underdense amorphous InGaZnO4 of density 4.75 g/cm³, O atom (bonded to 1 Ga and 3 Zn; 3.69 Å from the defect) at interstitial H (charge -1; as a hydroxyl; nearest metals Zn at 2.4 Å, Zn at 2.4 Å, Zn at 2.5 Å, Zn at 2.5 Å and Ga at 2.6 Å) | LAK on r2SCAN geometries (remark: such values missed their lab check; a learned potential made the glass; it may ionize in a larger cell; metals trap two of the electrons, and in HSE06 such forms are almost never as stable as charge +1) | NQCC C_Q for ¹⁷O 1.80 MHz
a-InGaZnO (In:Ga:Zn = 1:4:1), O atom (bonded to 2 Ga and 1 Zn; 2.73 Å from the defect) at interstitial H (charge -1; as H on metal; nearest metals Ga at 1.5 Å, Zn at 1.7 Å, Ga at 2.9 Å, Ga at 3.3 Å and Ga at 3.4 Å) | HSE06 on r2SCAN geometries (remark: such values missed their lab check; a learned potential made the glass; usually not the lowest form at this charge) | NQCC C_Q for ¹⁷O 5.12 MHz
a-InGaZnO (In:Ga:Zn = 5:1:6), O atom (bonded to 2 In and 2 Zn; 2.65 Å from the defect) at an O vacancy holding one H (charge -1; as H on metal; the missing O was bonded to 1 In and 3 Zn; nearest metals Zn at 1.6 Å, Zn at 1.8 Å, In at 2.0 Å, Zn at 2.2 Å and Zn at 3.1 Å) | HSE06 on r2SCAN geometries (remark: such values missed their lab check; a learned potential made the glass; it may ionize in a larger cell; metals trap two of the electrons, and in HSE06 such forms are almost never as stable as charge +1) | NQCC C_Q for ¹⁷O 2.09 MHz
glassy In2O3, O atom (bonded to 4 In at 2.15 to 2.35 Å) (the lower in coupling of 2 such), defect-free, quenched sample 1 | LAK on r2SCAN geometries (remark: such values missed their lab check; a learned potential made the glass) | NQCC C_Q for ¹⁷O 2.01 MHz
amorphous In-Ga oxide (In:Ga = 1:1), O atom (bonded to 1 In and 2 Ga; 2.71 Å from the defect) at an O vacancy holding two H (charge 0; as two H on metals; the missing O was bonded to 1 In and 2 Ga; nearest metals Ga at 1.9 Å, Ga at 2.0 Å, In at 2.2 Å, In at 3.5 Å and Ga at 3.7 Å) | r²SCAN (remark: such values missed their lab check; a learned potential made the glass) | NQCC C_Q for ¹⁷O 4.89 MHz | quadrupolar asymmetry parameter ηQ 0.41
amorphous In-Ga-Zn oxide (In:Ga:Zn = 5:1:3), O atom (bonded to 1 In and 2 Zn; to 1 In and 3 Zn without the defect; 2.75 Å from the defect) at interstitial H (charge -1; as H on metal; nearest metals Zn at 1.7 Å, In at 1.8 Å, Zn at 2.6 Å, Zn at 3.1 Å and Ga at 3.2 Å) | HSE06 on r2SCAN geometries (remark: such values missed their lab check; a learned potential made the glass; usually not the lowest form at this charge) | NQCC C_Q for ¹⁷O 1.42 MHz
amorphous In-Ga-Zn oxide (In:Ga:Zn = 4:1:1), O atom (bonded to 2 In, 1 Ga and 1 Zn; to 2 In and 1 Ga without the defect; 3.44 Å from the defect) at an O vacancy holding two H (charge +2; as one H on metal and a hydroxyl; the missing O was bonded to 2 In, 1 Ga and 1 Zn; nearest metals In at 1.6 Å, Ga at 2.4 Å, In at 2.5 Å, Zn at 2.8 Å and In at 3.7 Å) | LAK on r2SCAN geometries (remark: such values missed their lab check; a learned potential made the glass) | NQCC C_Q for ¹⁷O 2.31 MHz
amorphous In-Zn oxide (In:Zn = 1:3), O atom (bonded to 3 Zn; 2.97 Å from the defect) at an O vacancy holding one H (charge +1; as H on metal; the missing O was bonded to 4 Zn; nearest metals Zn at 1.7 Å, Zn at 2.0 Å, Zn at 2.4 Å, Zn at 2.6 Å and Zn at 3.4 Å) | HSE06 on r2SCAN geometries (remark: such values missed their lab check; a learned potential made the glass; includes a lasting rearrangement of the glass) | NQCC C_Q for ¹⁷O -3.09 MHz
a-InGaZnO (In:Ga:Zn = 1:1:2), O atom (bonded to 2 Ga and 1 Zn; 3.58 Å from the defect) at an O vacancy holding one H (charge +1; as H on metal; the missing O was bonded to 2 Ga and 1 Zn; nearest metals Ga at 1.8 Å, Ga at 2.1 Å, Ga at 3.2 Å, Zn at 3.4 Å and Zn at 3.4 Å) | r²SCAN (remark: such values missed their lab check; a learned potential made the glass; includes a lasting rearrangement of the glass) | NQCC C_Q for ¹⁷O 6.83 MHz | quadrupolar asymmetry parameter ηQ 0.72
a-InGaZnO (In:Ga:Zn = 2:2:1), O atom (bonded to 3 In at 2.07 to 2.12 Å), defect-free, quenched sample 2 | HSE06 on r2SCAN geometries (remark: such values missed their lab check; a learned potential made the glass) | NQCC C_Q for ¹⁷O 2.86 MHz
a-InGaZnO (In:Ga:Zn = 1:1:4), O atom (bonded to 4 Zn at 1.92 to 2.07 Å), defect-free, quenched sample 4 | LAK on r2SCAN geometries (remark: such values missed their lab check; a learned potential made the glass) | NQCC C_Q for ¹⁷O 1.19 MHz
a-InGaZnO (In:Ga:Zn = 4:2:3), O atom (bonded to 4 In; 3.97 Å from the defect) at an O vacancy holding one H (charge -1; as H on metal; the missing O was bonded to 1 In, 1 Ga and 2 Zn; nearest metals In at 1.4 Å, In at 2.1 Å, In at 2.1 Å, Zn at 3.0 Å and Ga at 3.4 Å) | r²SCAN (remark: such values missed their lab check; a learned potential made the glass; metals trap two of the electrons, and in HSE06 such forms are almost never as stable as charge +1) | NQCC C_Q for ¹⁷O 2.35 MHz | quadrupolar asymmetry parameter ηQ 0.26
a-InGaZnO (In:Ga:Zn = 3:1:1), O atom (bonded to 1 In, 1 Ga and 2 Zn at 1.91 to 2.32 Å), defect-free, quenched sample 2 | r²SCAN (remark: such values missed their lab check; a learned potential made the glass) | NQCC C_Q for ¹⁷O -2.92 MHz | quadrupolar asymmetry parameter ηQ 0.84
amorphous In-Ga-Zn oxide (In:Ga:Zn = 2:1:2), O atom (bonded to 3 In and 1 Zn; 3.43 Å from the defect) at interstitial H (charge -1; as H on metal; nearest metals In at 1.9 Å, In at 2.0 Å, Zn at 3.1 Å, Zn at 3.3 Å and Zn at 3.5 Å) | LAK on r2SCAN geometries (remark: such values missed their lab check; a learned potential made the glass; usually not the lowest form at this charge; includes a lasting rearrangement of the glass) | NQCC C_Q for ¹⁷O -2.45 MHz
a-InGaZnO (In:Ga:Zn = 1:3:6), O atom (bonded to 1 Ga and 2 Zn at 1.79 to 2.04 Å), defect-free, quenched sample 3 | r2SCAN with semicore states (remark: such values missed their lab check; a learned potential made the glass) | NQCC C_Q for ¹⁷O 4.55 MHz
a-InGaZnO (In:Ga:Zn = 3:1:2), O atom (bonded to 3 In and 1 Zn at 1.95 to 2.23 Å), defect-free, quenched sample 5 | r²SCAN (remark: such values missed their lab check; a learned potential made the glass) | NQCC C_Q for ¹⁷O -0.73 MHz | quadrupolar asymmetry parameter ηQ 0.70
a-InGaZnO (In:Ga:Zn = 2:1:1), O atom (bonded to 2 In and 1 Ga at 1.92 to 2.11 Å), defect-free, quenched sample 4 | HSE06 on r2SCAN geometries (remark: such values missed their lab check; a learned potential made the glass) | NQCC C_Q for ¹⁷O 4.90 MHz